Simulation summary

TiHNCl* dissociation into TiHCl* and N* on the N/Ti-terminated TiN(100) surface; RPBE//rev-vdW-DF2; barrier height from the adsorbed reactant to the transition state 3.09 eV
N2H4(ads) → NH2NH(ads) + H(ads) on acetylacetonate-covered Rh(111) (1.3 ligands/nm²), 1.57 nm² cell, acac: acetylacetonate; rev-vdW-DF2 (remark: this method missed its lab check on clean surfaces' barriers); barrier height from the adsorbed reactant to the transition state 0.95 eV; reverse activation energy relative to the separately adsorbed products 1.17 eV
SiF3CH3* → CH3* + SiF3* over the Si-terminated (011) facet of PtSi (b < a < c); RPBE//rev-vdW-DF2 (remark: the reactant is unbound in this method, so this means little); barrier height from the adsorbed reactant to the transition state 1.96 eV
surface decomposition of Al(C2H5)2Cl* to Al(C2H5)2* + Cl* on the Al termination of Al3Ta(110); RPBE//rev-vdW-DF2; barrier height from the adsorbed reactant to the transition state 0.35 eV; TS energy vs. gas-phase reactant -0.18 eV
the reaction WOBr2* → WOBr* + Br* on W(110); r²SCAN+rVV10//rev-vdW-DF2 (remark: the same calculation in rev-vdW-DF2 missed its lab check; an earlier saddle may be higher; the top lies below the separated reactants or products); barrier height from the adsorbed reactant to the transition state -0.06 eV
the reaction cyclo[CH2CHCHCHCHCHCHCH]* → cyclo[CCHCH2CHCHCHCHCH]* + H* on Al-terminated θ-CuAl2(001); optB88-vdW//rev-vdW-DF2 (remark: the same calculation in rev-vdW-DF2 missed its lab check; the surface itself rearranges); barrier height from the adsorbed reactant to the transition state 1.63 eV
the reaction CHNH* → CNH* + H* on Al/Ir-terminated IrAl(110); optB88-vdW//rev-vdW-DF2 (remark: the same calculation in rev-vdW-DF2 missed its lab check); barrier height from the adsorbed reactant to the transition state 1.17 eV
dissociation of adsorbed MoO2Cl2 into MoOCl2* and O* on Si-terminated t-MoSi2(112) (tetragonal); optB88-vdW//rev-vdW-DF2 (remark: the same calculation in rev-vdW-DF2 missed its lab check); barrier height from the adsorbed reactant to the transition state 0.47 eV; TS energy vs. gas-phase reactant -2.55 eV
reaction Ni(CH2CHCH2)(Cp)* → Ni(cyclo[CCHCHCHCH])(CH2CHCH2)* + H* on Al/Ni-terminated NiAl(110); optB88-vdW//rev-vdW-DF2 (remark: the same calculation in rev-vdW-DF2 missed its lab check); barrier height from the adsorbed reactant to the transition state 0.89 eV; TS energy vs. gas-phase reactant 0.20 eV
dissociation of adsorbed W(OH)Cl4 into WOCl4* and H* on Si-terminated t-WSi2(112) (tetragonal); r²SCAN+rVV10//rev-vdW-DF2 (remark: the same calculation in rev-vdW-DF2 missed its lab check; the surface itself rearranges; only an estimate, as no saddle converged); barrier height from the adsorbed reactant to the transition state 0.99 eV
I loss from SiI4* to give SiI3* and I* on the Si-terminated (210) facet of TiSi (axis convention b < c < a); r²SCAN+rVV10//rev-vdW-DF2 (remark: the same calculation in rev-vdW-DF2 missed its lab check; an adsorbate has partly split; it probably has a faster way to split); barrier height from the adsorbed reactant to the transition state 0.08 eV
reaction C2H2* → 2 CH* on N-terminated ε-TaN(10-11); r²SCAN+rVV10//rev-vdW-DF2 (remark: the same calculation in rev-vdW-DF2 missed its lab check; a much lower path may exist); barrier height from the adsorbed reactant to the transition state 2.44 eV; TS energy vs. gas-phase reactant -1.53 eV